DFT results

| Crystal | Case | Theory | Remark | Result |
|---|---|---|---|---|
| Si(001)-(2×1) slab with the remaining surface sites passivated by hydrogen | band of the bend of SiH bonded to Cl and two Si (the higher in wavenumber of 2 such; one mode per cell) at the reacting site before the step Cl* + H* → HCl(g) (with one atom from each of two neighbouring top atoms that aren't dimerised (SiH-Cl and SiH-H); each site atom also has an outer H), cell area 2.4 nm² | r2SCAN+rVV10 | - | band position (harmonic approximation) 772 cm^-1; vibrational wavenumber in the harmonic approximation with hydrogen exchanged for deuterium 565 cm^-1 |
| alpha-quartz SiO2 | carbon at the silicon position next to fluorine at the oxygen position, charge -1, C1 symmetry, local vibrational mode: the 3rd highest of 3, in a phonon gap | PBEsol at r2SCAN's lattice | its lab check passed, but had no case like this | harmonic wavenumber ν̃ 922 cm^-1 |
| monoclinic HfO2 | oxygen self-interstitial, charge 0, at a 3-fold site of O, C1 symmetry, local vibrational mode: the only one, mainly a stretch of O-O | r2SCAN | its lab check passed, but had no case like this | harmonic wavenumber ν̃ 925 cm^-1; harmonic LVM frequency with the defect's ¹⁶O replaced by ¹⁸O 900 cm^-1; ω_harm (¹⁶O → ¹⁸O at an O 1.48 Å from the defect O) 899 cm^-1 |
| wurtzite GaN | magnesium at the gallium position next to hydrogen at an interstitial site, charge 0, Cs symmetry, local vibrational mode: the 3rd highest of 4, a bend or wag of H across its bond to N | RPBE at r2SCAN's lattice | - | harmonic wavenumber ν̃ 980 cm^-1 |
| β-Si3N4(0001) with 6.0 Cl and 6.0 NH per nm² | band of the antisymmetric Si-N stretch of NH bonded to two Si (mixed with the bend of NH bonded to two Si; motion of the slab's own bonds; 9 modes per cell), cell area 1.5 nm² | r2SCAN+rVV10 | such values missed their lab check in r2SCAN+rVV10 | ω_harm (intensity-weighted mean) 967 cm^-1 |
| α-Al2O3 | hafnium at the aluminum position next to an oxygen self-interstitial, charge +1, C1 symmetry, local vibrational mode: the 2nd highest of 2, mainly a stretch of Al-O | r2SCAN | its lab check passed, but had no case like this; may lie within the host's longitudinal optical band | harmonic wavenumber ν̃ 919 cm^-1; harmonic LVM frequency with the defect's ¹⁶O replaced by ¹⁸O 910 cm^-1 |
| bare AlN(10-10) | band of the rock of CH3 bonded to N (the 4th highest in wavenumber of 4 such; one mode per cell) at the reacting site after the step SiMe3(NMe2) → SiMe3* + NMe2*, cell area 0.9 nm² | r2SCAN+rVV10 | the product may have lower forms | band position (harmonic approximation) 1064 cm^-1; vibrational wavenumber in the harmonic approximation with hydrogen exchanged for deuterium 820 cm^-1 |